Within r²SCAN+rVV10, a surface O atom (bonded to 2 Al, and to Zr of the adsorbate; 0.2 Å above the adsorbate-free surface's top heavy atom; one of 2 alike) beside reacted ZrCl4 (split into Cl3Zr (on Al and O) and Cl (on Al)) on pristine am-Al<sub>2</sub>O<sub>3</sub> surface (at a coverage of 0.90/nm²) (remark: one small patch, and a learned potential made the glass; other products may be lower) is found to have a shortest O–Al bond of 1.76 Å, a distance from O to its farthest bonded Al neighbor of 1.89 Å and a surface–adsorbate O–Zr bond length of 2.14 Å.
Within r²SCAN + T-matrix, molybdenum replacing gallium in wurtzite GaN (charge state +3) (remark: not checked against measurements; the defect's scattering is probably a little low; a charged defect's resonance can depend on the cell's size) is found to have a lowest phonon resonance frequency (sharp or broad resonance) in the scattering phase shifts of 6.9 THz.
Within r²SCAN on r²SCAN+rVV10 geometries, an O atom (bonded to C; O-C 1.13 Å) of intact adsorbed Mo(CO)6 on beta-Si<sub>3</sub>N<sub>4</sub> (0001) (clean surface) (at a coverage of 0.67/nm²) (remark: the surface is metastable, as it has a lower form; at best metastable, as a reacted form is lower) is found to have a ground-state Bader charge of O of -1.10 e.
Within DFT-PBEsol, rock salt ZnO with Ce on 2.08% of the cation sites and compensating vacancies on 2.08% of the cation sites (stress-free, one quasi-random Zn46CeO48 cell) (remark: not checked against measurements) is found to have an a-axis length of 4.281 Å.
A Zn atom (bonded to 4 O; 3.67 Å from the defect) at an O vacancy with one H 3.6 Å away (charge -1; as H on metal; the missing O was bonded to 2 In and 1 Zn; the metals nearest to the vacant site are In at 1.6 Å, In at 2.1 Å, In at 2.2 Å, Zn at 2.6 Å and Zn at 3.1 Å) in amorphous In-Ga-Zn oxide (In:Ga:Zn = 3:1:1) was studied in HSE06 on r²SCAN geometries (remark: such values missed their lab check; a learned potential made the glass; it may ionize in a larger cell; metals trap two of the electrons, and in HSE06 such forms are almost never as stable as charge +1), where its ⁶⁷Zn quadrupolar coupling constant C_Q equals 20.0 MHz.
Within DFT-r2SCAN, polar Pca2₁ Hf<sub>0.5</sub>Zr<sub>0.5</sub>O<sub>2</sub> with cation-site fractions of 9.38% La and 9.38% V (zero stress, single Hf<sub>13</sub>Zr<sub>13</sub>La<sub>3</sub>V<sub>3</sub>O<sub>64</sub> SQS, single domain, axis 1 ∥ long axis, axis 3 ∥ P (fluorite reference)) (remark: not checked against measurements; the polar phase is strongly distorted) is found to have a piezoelectric constant e<sub>31</sub> of -4.48 C/m2, a piezoelectric constant e<sub>32</sub> of -3.33 C/m2, a piezoelectric constant e<sub>15</sub> of -0.55 C/m2 and a piezoelectric constant e<sub>24</sub> of 0.74 C/m2.
An ordered monolayer of the thiol C6HF5S (R-SH → RS* + ½ H2, R = pentafluorophenyl) on clean NiAl(110) surface (molecular coverage 2.89 nm⁻², 1 per periodic cell) was studied in rev-vdW-DF2 (remark: this kind of calculation missed its lab check), where its monolayer thickness d between the uppermost atoms of the uncoated substrate and of the molecules, neglecting H equals 5.9 Å.
Ti<sub>2</sub>N (P4<sub>2</sub>/mnm) (anti-rutile-type structure, in tension along [001], other stresses relaxed) was studied in DFT-PBEsol (remark: not checked against measurements), where its nominal tensile strain at the stress maximum equals 30 %.
the ligand redistribution SiF(CH<sub>3</sub>)<sub>3</sub>(g) + Al(CH<sub>3</sub>)<sub>3</sub>(g) → Si(CH<sub>3</sub>)<sub>4</sub>(g) + Al(CH<sub>3</sub>)<sub>2</sub>F(g) was studied in transition-state theory with Eckart tunneling on r²SCAN-D4//ωB97X-D3(BJ) (remark: not checked against measurements), where its decadic logarithm of the reaction rate constant in cm³ per molecule per second at 100 °C in the high-pressure limit equals -24.3, its decadic logarithm of the reaction rate constant in cm³ per molecule per second at 200 °C in the high-pressure limit equals -22.3, its decadic logarithm of the reaction rate constant in cm³ per molecule per second at 300 °C in the high-pressure limit equals -21.0 and its decadic logarithm of the reaction rate constant in cm³ per molecule per second at 400 °C in the high-pressure limit equals -20.1.
Vacancy-mediated migration of zinc in Os (P6<sub>3</sub>/mmc) (on the Os sublattice, in a pair with one Os vacancy) was studied in optB86b-vdW on r²SCAN geometries (remark: not checked against measurements), where its migration barrier within the (001) plane equals 2.91 eV, its upper limit on the migration energy for diffusion in all three dimensions equals 2.97 eV, its highest saddle-point energy for solute jumps, relative to the most stable solute–vacancy pair equals 0.92 eV and its solute–vacancy binding enthalpy at 0 K (positive when the pair is bound) equals 0.41 eV.
Within RPBE at r²SCAN's lattice, a pair made of fluorine replacing oxygen and silicon replacing germanium in alpha-quartz GeO<sub>2</sub> (charge +1, C1 symmetry, local vibrational mode: the 3rd highest of 9) (remark: its lab check passed, but had no case like this; may lie within the host's longitudinal optical band) is found to have a wave number within the harmonic approximation of 976 cm^-1.
Within DFT-HSE06, a pair made of tin replacing gallium and the gallium vacancy in zinc-blende GaAs (F-43m) (0 charge state, spin-1, near-Cs symmetry) (remark: probably depends on the cell's size) is found to have an integrated spin density summed over all As sites of 1.74 electrons, an integrated spin density summed over all Ga sites of 0.26 electrons and an integrated spin density summed over all Sn sites of 0.01 electrons.
a single Ni adatom on W(100) was studied in transition-state theory on r²SCAN+rVV10 (remark: this method missed its lab check on barriers; a lower route may have been missed; the slab's magnetism may be an artefact), where its hopping rate per path in the easiest direction at 25 °C equals 2.5e-06 s⁻¹, its hopping rate per path in the easiest direction at 100 °C equals 0.012 s⁻¹, its hopping rate per path in the easiest direction at 250 °C equals 170 s⁻¹ and its hopping rate per path in the easiest direction at 400 °C equals 35000 s⁻¹.
An O atom (neighbours Ga at 1.83 Å (which has 4 O), Ga at 1.85 Å (4 O), Zn at 2.01 Å (3 O); 3.2 Å from the defect) at an O vacancy holding one H (charge +1; as H on metal; the missing O was bonded to 2 Ga and 1 Zn; nearest metals Ga at 1.6 Å, Ga at 2.0 Å, Zn at 2.5 Å, Zn at 3.1 Å and Zn at 3.3 Å) in amorphous oxide of Ga and Zn in the atomic ratio 1:1 was studied in HSE06 ΔSCF on r²SCAN geometries (remark: not checked against measurements; a learned potential made the glass; without the cell's charged background, about 0.2 eV higher per unit of positive charge), where its O 1s XPS binding energy shift vs. the mean over O atoms in the defect-free film equals 0.64 eV.
Ni4 cluster adsorbed on monolayer MoTe<sub>2</sub> (lowest-energy isomer identified, without surface reaction) was studied in DFT-PBEsol (remark: the same calculation in r2SCAN+rVV10 missed its lab check; an atom lies within the surface; rests on an intact structure that is metastable against reacting with the surface; the flat form isn't level), where its ΔE per atom relative to bulk metal equals 1.06 eV, its E<sub>b</sub>/n relative to isolated gas-phase atoms (positive = bound) equals 4.40 eV and its fragmentation energy into adsorbed clusters of 2 and 2 atoms equals 0.64 eV.
Within rev-vdW-DF2, the reaction AlH3(N(CH3)3)* → AlH3* + N(CH3)3* on Al/Sc-terminated Al3Sc(111) precovered with 2.5 Me-amd per nm² (2.03 nm² cell, Me-amd: N,N'-dimethylacetamidinate) (remark: this method missed its lab check on clean surfaces' barriers; the layer rearranges into a higher form than its reference, and a lower one may exist; only an estimate, as no saddle converged) is found to have a transition-state energy referenced to the vapour-phase reactant of -0.55 eV.